ordered K2Cd0.5Zn0.5Sn (space group C2/m) by DFT-PBEsol => mean distance from the K site to its 15 nearest neighbours 3.938 Å